First-principles data

- hafnium(IV) selenide in Pa-3: LDA GH 35.21 GPa, Young's modulus E in the Hill approximation 95.11 GPa, energy relative to the 1T phase 294.0 meV/atom, Poisson's ratio (Hill) 0.351, vL (polycrystal) 4.307 km/s, isotropic aggregate VS 2.065 km/s
- Nb in Im-3m: MEAM (force field) GH 31.96 GPa, Young's modulus E in the Hill approximation 90.32 GPa, second-order elastic constant C11 243.1 GPa, second-order elastic constant C12 138.2 GPa, second-order elastic constant C44 22.66 GPa [measured: shear modulus = 37.6 GPa (bcc), Young's modulus = 103.07 GPa (298 K), C11 = 246 GPa (cubic, single crystal, 298 K), C12 = 134 GPa (cubic, single crystal, 298 K), C44 = 28.4 GPa (bcc)]
- LaPb3 in Pm-3m: r²SCAN GH 20.98 GPa, Young's modulus E in the Hill approximation 55.50 GPa, second-order elastic constant C11 70.64 GPa, second-order elastic constant C12 42.80 GPa, second-order elastic constant C44 27.63 GPa, Poisson's ratio (Hill) 0.322
- NiTiF6 in Fm-3m: PBE GH 39.47 GPa, Young's modulus E in the Hill approximation 103.1 GPa, second-order elastic constant C11 208.5 GPa, second-order elastic constant C12 28.89 GPa, second-order elastic constant C44 21.08 GPa, largest local spin magnetic moment μ_spin 1.728 Bohr magnetons
- Na2LiSbO4 in P-6m2: SevenNet-0 (machine-learned potential) GH 12.53 GPa, Young's modulus E in the Hill approximation 34.89 GPa, second-order elastic constant C11 98.79 GPa, second-order elastic constant C12 93.49 GPa, second-order elastic constant C13 27.09 GPa, second-order elastic constant C33 54.64 GPa
- NbAlB4 in Pmmm: MACE-MPA-0 (machine-learned potential) GH 136.6 GPa, Young's modulus E in the Hill approximation 352.8 GPa
- K2TaVO6 in Fm-3m, constrained to the K2TaNbO6 lattice: PET-OMAD-S (machine-learned potential) GH 81.43 GPa, Young's modulus E in the Hill approximation 201.7 GPa, second-order elastic constant C11 212.1 GPa, second-order elastic constant C12 86.98 GPa, second-order elastic constant C44 97.14 GPa, Poisson's ratio (Hill) 0.239
- AlSc2N3 in I4/mmm: PBE GH 154.7 GPa, Young's modulus E in the Hill approximation 369.9 GPa, second-order elastic constant C11 419.3 GPa, second-order elastic constant C12 53.16 GPa, second-order elastic constant C13 126.7 GPa